First-principles data

[LDA] Ga₃Bi (0001) surface in P6₃/mmc, hexagonal, 11.5 Å thick film: work function = 4.35 eV
[GGA-PBEsol] La₃In₂, film with its surfaces parallel to the (010) planes, around 7 Å in thickness: unit-cell edge length a = 5.253 Å, length of lattice vector b = 7.887 Å, ⟨d_NN⟩ = 3.066 Å, out-of-plane distance between the outermost atoms = 6.591 Å
[rigid-ion Morse (force field)] BaMgO₂ in P4/nmm, tetragonal (remark: doubtful: the cell is unstable against strain in DFT): C11 = 119.2 GPa, C12 = 133.8 GPa, C13 = 30.07 GPa, C33 = 163.3 GPa, C44 = 25.26 GPa
[PET-OMat-S (machine-learned potential)] Rh₂InSi in P4/mmm, tetragonal, Sn substitutional on In (Sn_In), on 1 of 8 sublattice sites: energy of substitution = 0.46 eV